* Cd2InVO6 in C2/m, monoclinic, -1% uniaxial strain along [001]: PBEsol lattice constant a 9.357 Å, lattice constant b 5.587 Å, lattice constant c 5.351 Å, density 6.962 g/cm³, mean distance to the nearest neighbour 1.961 Å, shortest distance from In to its first shell of neighbours 2.129 Å